r2SCAN ΔSCF on r2SCAN+rVV10 geometries run on α-cristobalite SiO2(101) with 4.9 single silanols per nm², C atom (in C4H12NO3Si; bonded to 2 H, O and N) of the adsorbed product of the step O-SiMe2(NMe2)* + O3 → O-SiMe2(NMeCH2-OOOH)* (earlier: SiMe2(NMe2)2 binds at O-H and loses NMe2 as HNMe2), coverage 0.61 per nm² (remark: its lab check passed, but had no case like this; the product may have lower forms) finished: core-level C 1s binding energy (from the vacuum level of the adsorbate-free surface, calibrated to one measured line) = 293.33 eV
r2SCAN ΔSCF on r2SCAN+rVV10 geometries run on (-111)-oriented monoclinic HfO2 after surface hydroxylation (2.3 × 10¹⁴ terminal and 2.3 × 10¹⁴ bridging OH groups/cm²), C atom (bonded to H, O and C) of intact adsorbed benzaldehyde, adsorption density 0.76 nm⁻² (remark: its lab check passed, but had no case like this; less sure, as electrons probably drifted into a level that the hole pulls down) finished: core-level C 1s binding energy (from the vacuum level of the adsorbate-free surface, calibrated to one measured line) = 293.06 eV
RPBE ΔSCF on r2SCAN+rVV10 geometries run on bare Ru(0001), C atom (in C5H7CuO2; bonded to 3 H and C; C-C 1.50 Å) of the adsorbed product of the step Cu(acac)2 → Cu(acac)* + acac*, coverage 0.99 per nm² (remark: its lab check passed, but had no case like this; the product may have lower forms) finished: core-level C 1s binding energy (from the Fermi level, calibrated to one measured line) = 284.94 eV